Calculations on the band of the O-H stretch of weakly hydrogen-bonded OH bonded to Si (the higher in wavenumber of 2 such; 2 modes per cell) at the reacting site before the step O-SiMe3* + HfCl4 → O-HfCl3* + SiMe3Cl (earlier: SiMe3(NMe2) binds at O-H and loses NMe2 as HNMe2) on SiO2(101) (α-cristobalite, 4.9 single silanols/nm²) (1.6 nm² supercell) with GGA-PBEsol yield a bond length averaged over the stretching bonds of 0.980 Å.